{"compound": "KNa2PO3S", "space_group": "#8", "system": "V_{K}^{×}, 32-atom host supercell, chemical potentials taken from the elemental phases", "method": "PBEsol", "formation energy [eV]": 3.73}
{"compound": "Mg2Nb2O7", "space_group": "#2", "system": "V_{O}^{×} (site 5 of 7), 44-atom host supercell, chemical potentials taken from the elemental phases", "method": "LDA", "remark": "doubtful: it includes the strain energy of another functional's geometry", "formation energy [eV]": 6.13}
{"compound": "TaMo4S10", "space_group": "#8", "system": "V_{S}^{×} (site 5 of 10), 30-atom host supercell, chemical potentials taken from the elemental phases", "method": "PET-OMat-S (machine-learned potential)", "remark": "doubtful: it includes the strain energy of another functional's geometry", "formation energy [eV]": 2.89}
{"compound": "Cd4Sn5GeO16", "space_group": "#2", "system": "V_{O}^{×} (site 8 of 8), 26-atom host supercell, chemical potentials taken from the elemental phases", "method": "SevenNet-0+D3(BJ) (machine-learned potential)", "formation energy [eV]": 2.90}
{"compound": "Sc2SbTe", "space_group": "#166", "system": "V_{Sc}^{×}, 28-atom host supercell, chemical potentials taken from the elemental phases", "method": "PET-OMAD-S (machine-learned potential)", "formation energy [eV]": 1.77}
{"compound": "SrCaSSe", "space_group": "#160", "system": "S_{Se}^{×}, 28-atom host supercell, chemical potentials taken from the elemental phases", "method": "PBEsol", "formation energy [eV]": -0.28}
{"compound": "MnPt9Sn2", "space_group": "#123", "system": "V_{Pt}^{×} (site 1 of 4), 24-atom host supercell, chemical potentials taken from the elemental phases", "method": "PET-OMat-S (machine-learned potential)", "formation energy [eV]": 1.81}
{"compound": "CaYRh2", "space_group": "P4/mmm", "system": "neutral Rh vacancy, 32-atom cell, from the pure elements", "method": "r2SCAN", "formation energy [eV]": 0.95}
{"compound": "HfAs", "space_group": "R3m", "system": "neutral Hf interstitial, 28-atom cell, Hf-rich", "method": "HSE06", "remark": "doubtful: it includes the strain energy of another functional's geometry", "formation energy [eV]": 4.31}
{"compound": "Hf3Rh2Al3", "space_group": "#189", "system": "H_{i}^{×}, 24-atom host supercell, chemical potentials taken from the elemental phases", "method": "r2SCAN", "formation energy [eV]": -0.02}
{"compound": "PbBiO2F", "space_group": "#11", "system": "V_{F}^{×}, 30-atom host supercell, chemical potentials taken from the elemental phases", "method": "SevenNet-l3i5 (machine-learned potential)", "formation energy [eV]": 3.86}
{"compound": "Ba2YHfO6", "space_group": "#225", "system": "V_{O}^{×}, 40-atom host supercell, chemical potentials taken from the elemental phases", "method": "HSE06", "remark": "doubtful: it includes the strain energy of another functional's geometry", "formation energy [eV]": -1.69}
{"compound": "Pb8SSe7", "space_group": "#47", "system": "S_{Se}^{×} (site 2 of 4), 32-atom host supercell, chemical potentials taken from the elemental phases", "method": "r2SCAN", "formation energy [eV]": 0.02}
{"compound": "Rh2Ga5", "space_group": "#2", "system": "V_{Ga}^{×} (12-fold site), supercell of 28 atoms, under rhodium-rich conditions", "method": "mBEEF", "remark": "doubtful: it includes the strain energy of another functional's geometry", "formation energy [eV]": 0.49}
{"compound": "ScHf2B6", "space_group": "P-31m", "system": "neutral B vacancy, 27-atom cell, from the pure elements", "method": "PET-OMat-S (machine-learned potential)", "formation energy [eV]": 3.25}
{"compound": "La5Rh2Au", "space_group": "#69", "system": "V_{Rh}^{×} (site 1 of 2), 32-atom host supercell, chemical potentials taken from the elemental phases", "method": "HSE06", "remark": "doubtful: it includes the strain energy of another functional's geometry", "formation energy [eV]": 2.52}
{"compound": "Mg2HfTi3O10", "space_group": "#8", "system": "V_{Ti}^{×} (site 3 of 3), 48-atom host supercell, chemical potentials taken from the elemental phases", "method": "PBEsol", "formation energy [eV]": 14.09}
{"compound": "Hf4NbC2N3", "space_group": "#107", "system": "V_{Nb}^{×}, 50-atom host supercell, chemical potentials taken from the elemental phases", "method": "PET-OMAD-S (machine-learned potential)", "formation energy [eV]": 4.67}
{"compound": "CaAuAs", "space_group": "P63mc", "system": "neutral Ca vacancy, 24-atom cell, from the pure elements", "method": "LDA", "remark": "doubtful: it includes the strain energy of another functional's geometry", "formation energy [eV]": 3.79}
{"compound": "Ag3SbF12", "space_group": "#2", "system": "F_{i}^{×}, 32-atom host supercell, chemical potentials taken from the elemental phases", "method": "r2SCAN", "remark": "doubtful", "formation energy [eV]": -0.09}
{"compound": "Ba3Ca", "space_group": "Fm-3m", "system": "neutral Ca interstitial, 32-atom cell, Ba-rich", "method": "PBEsol", "formation energy [eV]": 1.23}
{"compound": "BeGePAs", "space_group": "#24", "system": "Ge_{P}^{×}, 64-atom host supercell, chemical potentials taken from the elemental phases", "method": "PBEsol", "remark": "doubtful", "formation energy [eV]": 1.32}
{"compound": "Ge3C2", "space_group": "#44", "system": "V_{Ge}^{×} (next to 2 C), supercell of 30 atoms, under germanium-rich conditions", "method": "LDA", "remark": "doubtful: it includes the strain energy of another functional's geometry", "formation energy [eV]": 1.01}
{"compound": "Hf12In3Ga", "space_group": "P4/mmm", "system": "neutral Hf vacancy (site 2 of 5), 32-atom cell, from the pure elements", "method": "PBEsol", "formation energy [eV]": 1.72}